First-principles data

PET-MAD-S 1.6 (machine-learned potential) gives Zn$_{2}$InPN$_{4}$ (#31) a bulk modulus B$_{0}$ of 175 GPa.

DFT (PBEsol) gives a (110)-oriented Mn$_{2}$CoZn surface (#99) (8.0 Å film) (remark: doubtful) a magnetic moment per atom of 1.00 μB per atom.

rVV10 predicts that Sc5CN4 (I4/m) (remark: doubtful: it includes the strain energy of another functional's geometry) has an enthalpy of formation of -1.66 eV atom⁻¹.

HSE06 hybrid DFT predicts that Cd$_{8}$Se$_{3}$STe$_{4}$ (#6) (remark: doubtful: it includes the strain energy of another functional's geometry) has a mixing enthalpy with respect to R3m Cd$_{2}$SeTe and R3m Cd$_{2}$STe of 0.767 meV atom⁻¹.